Calculations on BaSrMg2SiGe (Imm2, No. 44) with optB88-vdW (remark: doubtful: it includes the strain energy of another functional's geometry) yield an energy of mixing ΔE_mix (reference states: BaSrMg2Si2 and BaSrMg2Ge2, both in space group P4mm) of -0.124 meV per atom.